Q: What does harmonic transition-state theory on r²SCAN+rVV10//rev-vdW-DF2 give for the surface reaction Mo(CH2CHCHCH2)3_ads → Mo(CH2CHCHCH2)2(CH2CHCHCH)_ads + H_ads on single-crystal Mo(110) (remark: the same calculation in rev-vdW-DF2 missed its lab check on barriers)?
A: The log10 kf(200 °C) in s⁻¹ is 12.0, the log10 kf(300 °C) in s⁻¹ is 12.2, the log10 kf(400 °C) in s⁻¹ is 12.4 and the base-10 logarithm of the per-site reverse rate constant in s⁻¹ at 300 °C and unit coverages is 1.7.

Task: estimate the harmonic transition-state theory on optB88-vdW//rev-vdW-DF2 result for the surface reaction NH3_ads → NH2_ads + H_ads on single-crystal Rh(100) (remark: the same calculation in rev-vdW-DF2 missed its lab check on barriers).
Answer: log10 kf(200 °C) in s⁻¹ 2.4, log10 kf(300 °C) in s⁻¹ 4.1, log10 kf(400 °C) in s⁻¹ 5.2, base-10 logarithm of the per-site reverse rate constant in s⁻¹ at 300 °C and unit coverages 2.9 and log10 of the reactive sticking coefficient at 300 °C -1.4

Task: estimate the harmonic transition-state theory on optB88-vdW//rev-vdW-DF2 result for the reaction CH3CH2I* → C2H5* + I* on Ru(0001) precovered with 1.3 dmbd per nm² (1.59 nm² cell, dmbd: 2,3-dimethylbutadiene) (remark: the same calculation in rev-vdW-DF2 missed its lab check on clean surfaces' barriers; further bonds break past the saddle).
Answer: log10 kf(200 °C) in s⁻¹ 11.9, log10 kf(300 °C) in s⁻¹ 12.1, log10 kf(400 °C) in s⁻¹ 12.2 and base-10 logarithm of the per-site reverse rate constant in s⁻¹ at 300 °C and unit coverages 0.2

Task: estimate the harmonic transition-state theory on optB88-vdW//rev-vdW-DF2 result for the reaction Ir(CH2CHCHCH2)(Cp)* + O* → Ir(CH2CHCCH2)(Cp)* + OH* on Ir(111) precovered with 7.4 O per nm² (surface cell area 1.61 nm²) (remark: the same calculation in rev-vdW-DF2 missed its lab check on clean surfaces' barriers; the barrier may be too high, as the path starts above the reactants' lowest state; a lower path, on which other bonds change too, may exist; may be too fast, as any rise to the separated fragments isn't counted).
Answer: log10 of the forward rate constant in s⁻¹ at 200 °C, per site at unit coverages -2.0, log10 of the forward rate constant in s⁻¹ at 300 °C, per site at unit coverages 0.8 and log10 of the forward rate constant in s⁻¹ at 400 °C, per site at unit coverages 2.8